PBE0-D3(BJ) run on gas-phase reaction W(CO)5(py) → W(CO)5 + pyridine, py: pyridine finished: R(W-N_LG) in the reactant, LG = leaving group = 2.276 Å, summed Wiberg-Mayer bond order to the departing ligand = 0.34, relaxed force constant of the bond that breaks = 130 N/m, Bader charge of the leaving ligand in the reactant = 0.06 e, non-ZPE-corrected dissociation energy to fragments in their unrelaxed geometries = 171 kJ/mol
PBE0-D3(BJ) run on gas-phase reaction WF5(NCO) → WF5 + NCO finished: R(W-N_LG) in the reactant, LG = leaving group = 1.921 Å, summed Wiberg-Mayer bond order to the departing ligand = 0.92, relaxed force constant of the bond that breaks = 423 N/m, Bader charge of the leaving ligand in the reactant = -0.46 e, non-ZPE-corrected dissociation energy to fragments in their unrelaxed geometries = 480 kJ/mol
PBE0-D3(BJ) run on gas-phase reaction W(NtBu)2(NH2)2 → W(NtBu)2(NH2) + NH2 finished: R(W-N_LG) in the reactant, LG = leaving group = 1.960 Å, summed Wiberg-Mayer bond order to the departing ligand = 0.94, relaxed force constant of the bond that breaks = 375 N/m, Bader charge of the leaving ligand in the reactant = -0.51 e, non-ZPE-corrected dissociation energy to fragments in their unrelaxed geometries = 427 kJ/mol
PBE0-D3(BJ) run on gas-phase reaction WCl5(NH2) → WCl5 + NH2 finished: R(W-N_LG) in the reactant, LG = leaving group = 1.937 Å, summed Wiberg-Mayer bond order to the departing ligand = 1.14, relaxed force constant of the bond that breaks = 397 N/m, Bader charge of the leaving ligand in the reactant = -0.29 e, non-ZPE-corrected dissociation energy to fragments in their unrelaxed geometries = 332 kJ/mol